HSE06 hybrid DFT gives LiGdO2 [P21/c] a computed energy band gap of 5.44 eV.
GGA-PBEsol gives KHgBO3 [C2/c] a computed energy band gap of 2.19 eV.